DFT-r2SCAN gives Cs2Ni3Sn5Bi2 [P6/mmm] an average volume per atom of 32 A^3/atom.
DFT-r2SCAN predicts that SrFe4Al8 intermetallic [I4/mmm, tetragonal] has an average volume per atom of 15 A^3/atom.
DFT-r2SCAN gives the potassium lanthanum copper sulfide KLa2CuS6 [C2/c, monoclinic] a density of 3.81 g/cm3, an energy above the lowest-energy combination of other phases of -4 meV atom⁻¹ and a cohesive energy per atom of 4.63 eV/atom.
In the lab, CsF (Fm-3m) shows a band gap of 10.0 eV. DFT-HSE06 gives rock salt cesium fluoride a computed VBM–CBM gap of 7.4 eV.
HSEsol predicts that Zr2BrCl3 [R3m] has a computed direct band gap of 1.40 eV, a density of 4.39 g/cm3 and an energy above the lowest-energy combination of other phases of 1 meV atom⁻¹.
DFT-r2SCAN gives the thallium tantalum tungsten oxide TlTaWO6 [Ima2, orthorhombic] a density of 7.82 g/cm3, an energy above the lowest-energy combination of other phases of -27 meV atom⁻¹ and a cohesive energy per atom of 6.35 eV/atom.
DFT-r2SCAN gives the zinc aluminum chromium telluride Zn2AlCr3Te8 [R-3m, rhombohedral] a highest magnetic moment on any atom of 3.15 Bohr magnetons, a μ_0M_s of 0.00 T and a min(E_non-FM) − EFM of -12 meV per magnetic atom.
DFT-r2SCAN gives Cd2SiTe4 [I-4] a density of 5.46 g/cm3, an energy above the lowest-energy combination of other phases of 9 meV atom⁻¹ and a cohesive energy per atom of 2.63 eV/atom.